Simulation summary

compound & space group & system & functional & remark & result \\
\hline
Pt9AuSn2 & P4/mmm & under biaxial strain of +2% in the (001) plane & HSEsol & doubtful & energy relative to the unstrained cell 5.416 meV/atom \\
Sc5C & R-3m & [11-20], [1-100] shear strain component = +4.5% & MACE-MPA-0 (machine-learned potential) & - & energy relative to the unstrained cell 6.277 meV/atom; shear stress 2.097 GPa \\